Q: What does r2SCAN+rVV10 give for a (11-23)-oriented surface of Ca2 Cu1 Pd3 (#166)?
A: The surface energy per unit area is 1.4 J m⁻².

Q: What does r2SCAN give for Cs1 P3 Zn4 (#123)?
A: The elastic shear modulus is 28 GPa and the E is 70 GPa.

Q: What does r2SCAN+U give for Co3 Hg1 Mg4 O32 P8 Sr4 (#1) (remark: the magnetic order is undecided)?
A: The site magnetic moment (max.) is 2.61 μB, the magnetization is 0.06 T and the ferromagnetic stabilization energy relative to the lowest competing magnetic order is -1 meV per magnetic atom.

Q: What does HSE06 give for In4 O12 Sn3 (#2)?
A: The calculated minimum vertical gap between the valence and conduction bands is 2.80 eV.
Measurements on In4 O12 Sn3 (R-3) find an optical gap of 3.5 eV (rough estimate from transmission spectrum, degenerate n-type sputtered film, optical transmission).

Q: What does r2SCAN give for neutral V_Zn in Gd1 Ge1 Zn1 (#194)?
A: The total magnetic moment difference (cell with one vacancy minus perfect cell) is 0.25 μB.

Task: estimate the r2SCAN result for Al1 Cu1 Pt3 (#65).
Answer: formation energy per atom -0.6 eV per atom

Q: What does r2SCAN0 give for Al15 O48 Ti1 Y16 (#2) (remark: the magnetic order is undecided)?
A: The net magnetic moment μ is 0.0 μ_B/atom.

Q: What does r2SCAN give for Mg3 Se1 Te2 (#9)?
A: The calculated energy band gap is 3.0 eV.

Task: estimate the r2SCAN result for the (110) surface of CaSmAlO4 (I4mm) (remark: 4f levels left out).
Answer: E_vac − E_VBM 6.2 eV

Task: estimate the r2SCAN result for Mg1 S3 Zn2 (#36).
Answer: elastic shear modulus 29 GPa and E 76 GPa

Task: estimate the r2SCAN result for a neutral O vacancy in MgMnAlO4 (Imma).
Answer: total magnetic moment difference (cell with one vacancy minus perfect cell) 0.00 μB

Task: estimate the r2SCAN+DMFT on the frontier bands at 600 K, paramagnetic result for bilayer Ruddlesden-Popper Sr3Mo2O7 (bands: r2scan, kelvin: 600).
Answer: Eg from paramagnetic frontier-band DMFT 0.0 eV